First-principles data

## double perovskite Sr<sub>2</sub>InTaO<sub>6</sub>
Boltzmann equation in r2SCAN results
average κ<sub>L</sub> at 300 K (BTE, r2SCAN): 4.05 W/(m K)
κ<sub>L</sub> anisotropy (max/min) at 300 K from the r²SCAN phonon BTE: 1.07
lowest principal lattice thermal conductivity at 300 K from the phonon Boltzmann equation with r2SCAN force constants: 3.94 W/(m K)

## Tb<sub>2</sub>CdO<sub>2</sub>Cl<sub>4</sub> [No. 164], temperature: 300
Boltzmann equation in r2SCAN+rVV10 results
average κ<sub>L</sub> at 300 K (BTE, r2SCAN): 7.28 W/(m K)
lowest principal lattice thermal conductivity at 300 K from the phonon Boltzmann equation with r2SCAN force constants: 0.66 W/(m K)
r2SCAN+rVV10 anisotropy ratio (max/min) of the lattice thermal conductivity at 300 K: 16.1
r2SCAN+vdW average phonon linewidth-to-frequency ratio at 300 K: 2.1 %
off-diagonal share of the lattice thermal conductivity at 300 K from r2SCAN Boltzmann transport: 2 %